DFT results

According to MACE-MPA-0 (machine-learned potential), the neutral point defect Vac_In in a sheet of CrInS3 (20-atom supercell, referenced to the pure elements) has a formation enthalpy of 2.83 eV.
At the SevenNet-0 (machine-learned potential) level, the neutral point defect Vac_Au (site 2 of 2) in Au3Pd12Mn [No. 123] (32-atom supercell, referenced to the pure elements) shows a formation enthalpy of 1.20 eV.